Computed values

r2SCAN meta-GGA run on InAu2Sb (P-6m2) finished: ε2^inter(3 eV) = 9.7, ε2^inter(5 eV) = 4.2
r2SCAN meta-GGA run on Li2MgHg4Cd (R-3m) finished: ε2^inter(0.5 eV) = 68, ε2^inter(0.75 eV) = 51, ε2^inter(1 eV) = 57, ε2^inter(1.25 eV) = 34, ε2^inter(1.5 eV) = 17, ε2^inter(2 eV) = 13
r2SCAN meta-GGA run on Ta4Nb (I4/m) finished: ε2^inter(3 eV) = 16, ε2^inter(5 eV) = 17
r²SCAN+rVV10 run on AlSr (P63/mmc) finished: ε2^inter(3 eV) = 4.7, ε2^inter(5 eV) = 3.7
r2SCAN meta-GGA run on MgPd3 (I4/mmm) finished: ε2^inter(3 eV) = 11, ε2^inter(5 eV) = 5.3
r2SCAN meta-GGA run on PdZr2As2 (P63/mmc) finished: ε2^inter(3 eV) = 13, ε2^inter(5 eV) = 9.3
r2SCAN meta-GGA run on Al2Rh3Hf (P4/mmm) finished: ε2^inter(3 eV) = 12, ε2^inter(5 eV) = 8.0
r2SCAN meta-GGA run on NaLaCu2P2 (P-3m1) finished: ε2^inter(0.5 eV) = 0.96, ε2^inter(0.75 eV) = 1.0, ε2^inter(1 eV) = 3.4, ε2^inter(1.25 eV) = 4.7, ε2^inter(1.5 eV) = 8.1, ε2^inter(2 eV) = 15